Calculated properties

Crystal & Case & Method & Remark & ¹¹⁵In quadrupolar coupling constant C_Q [MHz] \\
\hline
low-density amorphous InGaZnO4 (5.53 g/cm³) & In atom (bonded to 5 O at 2.11 to 2.17 Å), pristine, quenched model 4 & r²SCAN with semicore states & such values missed their lab check, which had only other elements; a learned potential made the glass & 204 \\